{"formula": "barium niobium oxide Ba3NbO6", "sg": "P1, no. 1", "xc": "r2SCAN", "spin-spiral stabilization energy relative to the most stable collinear configuration [meV per magnetic atom]": 0.0, "angular deviation δθ from collinearity for the nearest twisted spin pair in the magnetic spiral [°]": 0.00, "spin-spiral rotation angle per unit length [° per nm]": 0}